First-principles data

r²SCAN on HSE06 geometries run on beta-gallium(III) oxide in C2/m, no. 12, S_O-S_O associate, charge +1, spin 1/2, on the O site with 3 Ga at a mean 1.91 Å and the O site with 3 Ga at a mean 1.91 Å, about Ci symmetry, nucleus: Ga with 3 O at 1.81 to 1.83 Å and 1 S at 2.22 Å, 2.22 Å from the atom with the most spin, mean of 2 alike (remark: this charge is never the stable one; the isotropic part lacks core polarization; in a test radical the isotropic part was over 25% off the all-electron value) finished: isotropic hyperfine parameter a(⁶⁹Ga) = -31.2 MHz, anisotropic part (A∥ − a_iso)/2 of the ⁶⁹Ga hyperfine interaction = -1.70 MHz
PBEsol on HSE06 geometries run on wurtzite gallium(III) nitride in P63mc, no. 186, B_Ga-Mn_Ga associate, charge +2, spin 1, about Cs symmetry, nucleus: Ga with 4 N at 1.93 to 2.01 Å, 3.18 Å from the atom with the most spin, mean of 2 alike (remark: the isotropic part lacks core polarization) finished: isotropic hyperfine parameter a(⁶⁹Ga) = 30.8 MHz, anisotropic part (A∥ − a_iso)/2 of the ⁶⁹Ga hyperfine interaction = 2.75 MHz
r²SCAN on HSE06 geometries run on zincblende gallium(III) arsenide, Ti_i defect, charge +1, spin 3/2, about Td symmetry, nucleus: Ga with 4 As at 2.45 to 2.46 Å, 8.39 Å from the atom with the most spin, mean of 24 alike (remark: the isotropic part lacks core polarization; in a test radical the isotropic part was over 25% off the all-electron value) finished: isotropic hyperfine parameter a(⁶⁹Ga) = 2.45 MHz, anisotropic part (A∥ − a_iso)/2 of the ⁶⁹Ga hyperfine interaction = 0.13 MHz
r²SCAN on HSE06 geometries run on zinc-blende GaP in F-43m, Tc on Ga's site, charge -1, spin 1/2, about C3v symmetry, nucleus: Ga with 4 P at 2.34 to 2.36 Å, 3.79 Å from the atom with the most spin, mean of 3 alike (remark: rough, as it's sensitive to the k-mesh; the isotropic part lacks core polarization; in a test radical the isotropic part was over 25% off the all-electron value) finished: isotropic hyperfine parameter a(⁶⁹Ga) = -35.3 MHz, anisotropic part (A∥ − a_iso)/2 of the ⁶⁹Ga hyperfine interaction = -2.07 MHz